Computed values

tellurium at the Σ5 (210)[001] symmetric tilt grain boundary in fcc copper, Cu substitutional site, 1.7 Å off the boundary plane, 1 solute/0.86 nm² by r²SCAN (remark: this method missed its lab check) => segregation energy ΔE_seg from a bulk Cu substitutional site (negative if bound) -0.68 eV